Computed values

Compound & Space group & Functional & Mean on-site interatomic force constant (IFC) for Cu [N/m] & Mean on-site interatomic force constant (IFC) for Nb [N/m] & Mean on-site interatomic force constant (IFC) for O [N/m] \\
\hline
Nb$_{2}$CuO$_{6}$ & C2 & DFT (r2SCAN) & 177 & 441 & 206 \\